- free-standing wz-GaN(0001) (bulk space group P6_3mc, thickness of 3 cation layers), 2×2 slab, positive and negative faces covered with OH⁻ and H⁺, respectively, at 3 per 35 Å² each: r2SCAN+rVV10 (remark: not checked against measurements) ⟨M–O⟩ bond length of 3-coordinated O at the positive polar (P⁺) termination 1.98 Å, mean net Bader charge of O coordinated to 3 metal atoms at the positive polar face -1.31 e
- unsupported (210) nanosheet comprising 8 cationic layers of antipolar Pbca-ZrO2, reference cell for hkl: 10.1 × 5.3 × 5.1 Å, adsorbate loading per face: 6 H2O per 74 Å²: r2SCAN+rVV10 (remark: not checked against measurements) mean cation–O bond length for 3-coordinate O at the surface 2.11 Å, average Bader charge of 3-fold coordinated surface O -1.32 e, mean d(M–OH) for surface OH bonded to 1 cation 2.11 Å, mean net Bader charge of OH attached to 1 cation at the surface -0.69 e, ⟨M–OH⟩ bond length for surface OH shared by 2 metal centers 2.19 Å, mean QTAIM charge of surface OH with 2 nearest-neighbour cations -0.70 e